{"compound": "Si(NH2)2F2", "space_group": "C2/m", "method": "r²SCAN+rVV10", "average volume per atom [A^3/atom]": 7.4}
{"compound": "Sc6P2TeSe3", "space_group": "C2/m", "method": "r2SCAN meta-GGA", "average volume per atom [A^3/atom]": 20.8}
{"compound": "LaNi2Al", "space_group": "R-3m", "method": "r2SCAN meta-GGA", "average volume per atom [A^3/atom]": 18.4}
{"compound": "K2NpW3O12", "space_group": "R-3m", "method": "r²SCAN+U", "average volume per atom [A^3/atom]": 16.4}